First-principles data

Calculations on H at the asymmetric 104° grain boundary (2 -3 5)/(-1 0 -1) in MnP-type NiSi (energetically lowest configuration sampled, 3.16 solute atoms per square nanometre) with PBEsol (remark: not checked against measurements; the solute changed the boundary's structure; may depend on the cell's size) yield a mean segregation energy E_seg per solute atom referenced to the lowest-energy site in bulk NiSi (negative = favorable) of -0.63 eV.